Simulation summary

* monolayer WSe2 capped with amorphous HfO2, Hf atom (bonded to 8 O at 1.92 to 2.75 Å; 2.6 Å into the amorphous HfO2 from the interface) in a stack: PBEsol ΔSCF on HSE06+D3(BJ) geometries (remark: atoms' shifts narrowly missed their lab check; one small model of the interface; the frozen core made Hf's shifts 21% too large in test molecules) core-level shift (CLS) of Hf 4f from its mean binding energy at interior sites of the amorphous HfO2 -0.19 eV, initial-state Hf 4f core-level shift with respect to the average line position inside the a-HfO2 -0.20 eV, ΔBE(Hf 4f) from final-state screening (vs. a-HfO2 interior average) 0.01 eV
* amorphous-phase InGaZnO4, O atom (bonded to 1 In, 1 Ga and 2 Zn; to 1 Ga and 2 Zn without the defect; 3.55 Å from the defect) at an O vacancy (charge +2; the missing O was bonded to 1 Ga and 3 Zn; nearest metals Zn at 2.1 Å, Zn at 2.1 Å, Ga at 2.1 Å, Zn at 2.3 Å and Ga at 3.1 Å): LAK on r2SCAN geometries (remark: such values missed their lab check; a learned potential made the glass; the sign means little, as η is near 1) ¹⁷O quadrupolar coupling constant C_Q 1.67 MHz